formula; symmetry; case; method; remark; result; experiment
tetragonal Bi4Ti3O12; -; at a pressure of 5 GPa; r2SCAN0; doubtful: the result may have an error that comes from the set-up or the analysis; "onset of strong absorption (10 per μm) 5.754 eV; reflectance at 589 nm 16.67 %; refractive index at 589 nm 2.380; refractive index at 193 nm 3.590; extinction coefficient at 193 nm 1.080"; Bi4Ti3O12 (phase not stated) at ambient pressure: refractive index 2.59 (single crystal)
chalcopyrite-type CuPN2; -; +2.4% (001) biaxial strain; HSE06 hybrid DFT; -; "onset of strong absorption (10 per μm) 4.819 eV; reflectance at 589 nm 14.56 %; refractive index at 589 nm 2.234; extinction coefficient at 589 nm 0.000; refractive index at 193 nm 2.550; extinction coefficient at 193 nm 0.810"; -
SbAs3Se2Te4; Pm; -; Hartree-Fock; -; "onset of strong absorption (10 per μm) 4.904 eV; reflectance at 589 nm 33.22 %; refractive index at 589 nm 3.721; refractive index at 193 nm 5.631; extinction coefficient at 193 nm 5.325"; -
hexagonal Ba1 Ca1 H1 N1; P63mc, No. 186; -; DD-r2SCANH; -; "onset of strong absorption (10 per μm) 3.242 eV; reflectance at 589 nm 17.63 %; refractive index at 589 nm 2.447; extinction coefficient at 589 nm 0.000; refractive index at 193 nm 1.836; extinction coefficient at 193 nm 1.615"; -
monoclinic As3 Ga6 P2 Sb1; Cm, No. 8; -; LC-ωPBE; -; "onset of strong absorption (10 per μm) 5.866 eV; reflectance at 589 nm 19.99 %; refractive index at 589 nm 2.617; extinction coefficient at 589 nm 0.000; refractive index at 193 nm 4.114; extinction coefficient at 193 nm 0.721"; -
SiCl4; I-43m; on the lattice of SiBr4; rev-vdW-DF2; -; "onset of strong absorption (10 per μm) 6.423 eV; reflectance at 589 nm 5.500 %; refractive index at 589 nm 1.613; extinction coefficient at 589 nm 0.000; refractive index at 193 nm 2.164; extinction coefficient at 193 nm 0.148"; -
tetragonal As1 In2 O8 V1; I-4, No. 82; -; HSE06 hybrid DFT; -; "onset of strong absorption (10 per μm) 4.562 eV; reflectance at 589 nm 13.33 %; refractive index at 589 nm 2.150; extinction coefficient at 589 nm 0.000; refractive index at 193 nm 2.301; extinction coefficient at 193 nm 0.704"; -
CS2; Cmce; -; HSE06+D3; -; "onset of strong absorption (10 per μm) 4.330 eV; reflectance at 589 nm 11.33 %; refractive index at 589 nm 2.014; extinction coefficient at 589 nm 0.000; refractive index at 193 nm 0.062; extinction coefficient at 193 nm 0.576"; -
tetragonal Cl1 F1 Yb1; P4/nmm, No. 129; -; r2SCAN meta-GGA; -; "onset of strong absorption (10 per μm) 7.834 eV; reflectance at 589 nm 8.104 %; refractive index at 589 nm 1.796; extinction coefficient at 589 nm 0.000; refractive index at 193 nm 2.072; extinction coefficient at 193 nm 0.000"; -
Mn3ZnSeTe3; P3m1; on the lattice of Cd3ZnSeTe3; r2SCAN meta-GGA; -; "onset of strong absorption (10 per μm) 2.821 eV; reflectance at 589 nm 23.88 %; refractive index at 589 nm 2.905; extinction coefficient at 589 nm 0.127; refractive index at 193 nm 1.693; extinction coefficient at 193 nm 1.776"; -
M'-LuTaO4; P2/c; -; PBE0; -; "onset of strong absorption (10 per μm) 6.954 eV; reflectance at 589 nm 11.49 %; refractive index at 589 nm 2.025; extinction coefficient at 589 nm 0.000; refractive index at 193 nm 2.506; extinction coefficient at 193 nm 0.000"; -
trigonal Bi1 Br1 Po1; P3m1, No. 156; +3% [11-20] uniaxial strain, lateral dimensions fixed; PBE0; -; "onset of strong absorption (10 per μm) 2.489 eV; reflectance at 589 nm 33.56 %; refractive index at 589 nm 3.751; extinction coefficient at 589 nm 0.114; refractive index at 193 nm 0.494; extinction coefficient at 193 nm 1.911"; -
N; P63/mmc; at 1.5 GPa; rev-vdW-DF2; -; "onset of strong absorption (10 per μm) 7.221 eV; reflectance at 589 nm 4.062 %; refractive index at 589 nm 1.505; extinction coefficient at 589 nm 0.000; refractive index at 193 nm 1.743; extinction coefficient at 193 nm 0.002"; N2 (solid) at ambient pressure: refractive index 1.22 (4 K)
monoclinic Ag1 Bi2 F1 S3; P21/m, No. 11; -; DFT (PBEsol); -; "onset of strong absorption (10 per μm) 1.702 eV; reflectance at 589 nm 48.43 %; refractive index at 589 nm 4.862; extinction coefficient at 589 nm 1.830; refractive index at 193 nm 1.213; extinction coefficient at 193 nm 1.937"; -
orthorhombic Mg1 Se2 Te2 Zn3; Cmm2, No. 35; -; r2SCAN0; -; "onset of strong absorption (10 per μm) 4.255 eV; reflectance at 589 nm 17.68 %; refractive index at 589 nm 2.451; refractive index at 193 nm 3.321; extinction coefficient at 193 nm 1.808"; -
rhombohedral Ag3 As1 K3 Sb1; R3m, No. 160; -; DFT-LDA; -; "onset of strong absorption (10 per μm) 1.636 eV; reflectance at 589 nm 44.73 %; refractive index at 589 nm 4.395; extinction coefficient at 589 nm 1.644; refractive index at 193 nm 1.107; extinction coefficient at 193 nm 1.293"; -
K2SrPbGe2O7; P3; -; DFT (PBEsol); -; "onset of strong absorption (10 per μm) 3.618 eV; reflectance at 589 nm 11.04 %; refractive index at 589 nm 1.995; extinction coefficient at 589 nm 0.000; refractive index at 193 nm 1.865; extinction coefficient at 193 nm 1.024"; -
orthorhombic Cd1 Mg1 Se2; Amm2, No. 38; +1% equibiaxial strain in (100), other strain components zero; HSE06 hybrid DFT; -; "onset of strong absorption (10 per μm) 3.633 eV; reflectance at 589 nm 15.70 %; refractive index at 589 nm 2.313; extinction coefficient at 589 nm 0.001; refractive index at 193 nm 2.444; extinction coefficient at 193 nm 1.517"; -
tetragonal Bi2 Cl1 La1 O4; P4/mmm, No. 123; +0.5% (001) biaxial strain; HISS; -; "onset of strong absorption (10 per μm) 4.424 eV; reflectance at 589 nm 14.43 %; refractive index at 589 nm 2.225; extinction coefficient at 589 nm 0.000; refractive index at 193 nm 2.868; extinction coefficient at 193 nm 1.037"; -
hexagonal Hg1 Se1 Sn1 Te1; P63mc, No. 186; -; r2SCAN+rVV10; -; "onset of strong absorption (10 per μm) 1.558 eV; reflectance at 589 nm 36.45 %; refractive index at 589 nm 3.689; extinction coefficient at 589 nm 1.110; refractive index at 193 nm 1.253; extinction coefficient at 193 nm 1.935"; -
triclinic Ba1 O12 Sc2 Te4; P-1, No. 2; -3.6% [100] uniaxial strain, lateral dimensions fixed; sX-LDA; -; "onset of strong absorption (10 per μm) 4.752 eV; reflectance at 589 nm 11.13 %; refractive index at 589 nm 2.001; extinction coefficient at 589 nm 0.000; refractive index at 193 nm 2.375; extinction coefficient at 193 nm 0.856"; -
HfZrMo4O16; C2; +1% biaxial strain in the (001) plane; SCAN; -; "onset of strong absorption (10 per μm) 3.647 eV; reflectance at 589 nm 17.40 %; refractive index at 589 nm 2.431; extinction coefficient at 589 nm 0.000; refractive index at 193 nm 2.076; extinction coefficient at 193 nm 1.172"; -
Pb2GeO4; I4/mmm; -; MS0; -; "onset of strong absorption (10 per μm) 3.169 eV; reflectance at 589 nm 22.38 %; refractive index at 589 nm 2.796; extinction coefficient at 589 nm 0.000; refractive index at 193 nm 2.673; extinction coefficient at 193 nm 1.974"; -
Ta2VO6; P42/mnm; +3% biaxial strain in the (001) plane, other dimensions held; EV93; not the ground state; "onset of strong absorption (10 per μm) 1.250 eV; reflectance at 589 nm 14.77 %; refractive index at 589 nm 2.095; extinction coefficient at 589 nm 0.502; refractive index at 193 nm 1.952; extinction coefficient at 193 nm 1.399"; -